Simulation summary

orthorhombic Sn2VTa [#44] / GAM / theoretical band gap 0.0 eV